Computed values

crystal  symmetry  theory  modulus of rigidity [GPa]  Young's modulus [GPa]
monoclinic GaHf$_{6}$N$_{3}$  P2$_{1}$/m, no. 11  LDA  97  247
CsGaS$_{2}$-mC16  -  r2SCAN  8  21
hexagonal AlHf$_{3}$N$_{2}$  P6$_{3}$/mmc, no. 194  r2SCAN  140  338
cubic Y$_{3}$Ni$_{6}$Ge$_{2}$  Im$\bar{3}$m, no. 229  r2SCAN  68  173
orthorhombic Cu$_{3}$NbO$_{4}$  Pnma, no. 62  r2SCAN  17  45
tetragonal vanadium antimonate  I4$_{1}$md, no. 109  r2SCAN  111  284
tetragonal TaNb$_{2}$Si$_{2}$  P4/mbm, no. 127  r2SCAN  127  318
rhombohedral CaAl$_{2}$Sb$_{2}$O$_{7}$  R32, no. 155  r2SCAN  29  77
trigonal La$_{2}$H$_{4}$Se  P$\bar{3}$m1, no. 164  r2SCAN  35  89
Y11Al20RuO48  F222  r2SCAN  108  271
tetragonal DyCr$_{4}$Al$_{8}$  I4/mmm, no. 139  LDA  88  218
Hg2Nb2O7  Fd-3m  r2SCAN  75  195
rhombohedral Fe$_{53}$Ni  R32, no. 155  r2SCAN  53  144
Hg8Cd7PtTe8Se8  P1  r2SCAN+rVV10  12  32
monoclinic BaNbMo$_{2}$Te$_{3}$  P2$_{1}$/m, no. 11  r2SCAN  30  75
cubic V$_{2}$RuGe  F$\bar{4}$3m, no. 216  r2SCAN  95  248